DFT results

At the rev-vdW-DF2 level, a neutral molybdenum interstitial (Mo$_{\mathrm{i}}$) in NbMo$_3$S$_2$Se$_6$ in P3m1 (periodic cell with 36 atoms) shows an average DOS within approximately ±0.4 eV of the Fermi level of 0.277 states/eV per atom. At the r2SCAN level, BaAuIn$_2$Ge in I4mm shows an average DOS within approximately ±0.4 eV of the Fermi level of 0.332 states/eV per atom. According to rev-vdW-DF2, Fe$_3$Co$_5$Pd$_2$ in P3m1 has an average DOS within approximately ±0.4 eV of the Fermi level of 1.309 states/eV per atom, a spin polarization near the Fermi level of -41.75 % and a largest on-site spin moment of 2.594 Bohr magnetons. At the TM level, a neutral bismuth interstitial (Bi$_{\mathrm{i}}$) in Y$_4$Bi$_3$ in I$\bar{4}$3d (periodic cell with 28 atoms) shows an average DOS within approximately ±0.4 eV of the Fermi level of 0.799 states/eV per atom. At the LDA level, Co$_2$CuSi$_2$ in P4/mbm shows an average DOS within approximately ±0.4 eV of the Fermi level of 0.341 states/eV per atom. According to GAM, neutral gallium on the scandium site (Ga$_{\mathrm{Sc}}$) in YScGa in P4/nmm (periodic cell with 24 atoms) has an average DOS within approximately ±0.4 eV of the Fermi level of 1.237 states/eV per atom. At the r2SCAN level, a neutral Co vacancy (next to 2 Al, 8 Co and 2 Ti) in TiCo6Al in P4/mmm (32-atom cell) (remark: doubtful) shows an average DOS within approximately ±0.4 eV of the Fermi level of 0.700 states/eV per atom, a spin polarization near the Fermi level of -61.51 %, a total spin magnetic moment of the cell of 27.83 Bohr magnetons and a largest on-site spin moment of 1.572 Bohr magnetons. According to r2SCAN, NiBiTe in Pmn2$_1$ has an average DOS within approximately ±0.4 eV of the Fermi level of 0.514 states/eV per atom. According to r2SCAN, Sc$_2$Zr$_3$Zn$_2$ in R3m has an average DOS within approximately ±0.4 eV of the Fermi level of 0.663 states/eV per atom. According to rMS-RPBEl, zinc incorporated on the aluminum sublattice (Zn$_{\mathrm{Al}}$) in Ru$_3$CuAl$_4$ in P4/mmm (with 6.25% zinc) has an average DOS within approximately ±0.4 eV of the Fermi level of 0.441 states/eV per atom. At the HSE12s level, Mg$_3$RuZn$_8$ in P3m1 shows an average DOS within approximately ±0.4 eV of the Fermi level of 0.205 states/eV per atom. At the PBEsol level, a neutral copper vacancy (V$_{\mathrm{Cu}}$) in Ti$_2$MnPt$_2$CuAl$_2$ in P$\bar{4}$m2 (periodic cell with 32 atoms) shows an average DOS within approximately ±0.4 eV of the Fermi level of 0.533 states/eV per atom. According to LDA, Sr2PtZn3Ge4 in P-4m2 has an average DOS within approximately ±0.4 eV of the Fermi level of 0.349 states/eV per atom. At the MS0 level, ZrRhAl2 in P4/mmm shows an average DOS within approximately ±0.4 eV of the Fermi level of 0.521 states/eV per atom. According to SCAN, Sc4Ir7Ge6 in Im-3m has an average DOS within approximately ±0.4 eV of the Fermi level of 0.368 states/eV per atom. At the HSE06 level, TaWSi in Pnma shows an average DOS within approximately ±0.4 eV of the Fermi level of 0.488 states/eV per atom. At the HSE03 level, titanium incorporated on the manganese sublattice (Ti$_{\mathrm{Mn}}$) (site 1 of 2) in Mn$_4$AuC$_2$As in P$\bar{6}$m2 (1 out of 16) shows an average DOS within approximately ±0.4 eV of the Fermi level of 0.385 states/eV per atom, a spin polarization near the Fermi level of -16.34 %, a total spin magnetic moment of the cell of 44.47 Bohr magnetons and a largest on-site spin moment of 3.308 Bohr magnetons. According to PBEsol, ordered InTe$_{0.4}$Se$_{0.2}$S$_{0.4}$ in C2/m has an average DOS within approximately ±0.4 eV of the Fermi level of 0.433 states/eV per atom. At the v2-sregTM level, germanium monosulfide in Amm2 shows an average DOS within approximately ±0.4 eV of the Fermi level of 0.068 states/eV per atom. At the r2SCAN level, a neutral selenium vacancy (V$_{\mathrm{Se}}$) (site 2 of 2) in Sc$_6$PtP$_2$Se$_3$ in P$\bar{1}$ (periodic cell with 36 atoms) shows an average DOS within approximately ±0.4 eV of the Fermi level of 0.536 states/eV per atom. According to OFR2, Rh$_2$CuAl$_8$ in C2/m has an average DOS within approximately ±0.4 eV of the Fermi level of 0.295 states/eV per atom. According to PBEsol, Sn$_2$GeC in C2/m has an average DOS within approximately ±0.4 eV of the Fermi level of 0.167 states/eV per atom. At the PBEsol level, aluminum incorporated on the arsenic sublattice (Al$_{\mathrm{As}}$) (4-fold site) in Sr$_2$MgRh$_4$As$_3$ in C222 (1 out of 9) shows an average DOS within approximately ±0.4 eV of the Fermi level of 0.545 states/eV per atom. At the HSE06 level, Hf$_3$O in P6$_3$22 shows an average DOS within approximately ±0.4 eV of the Fermi level of 0.396 states/eV per atom.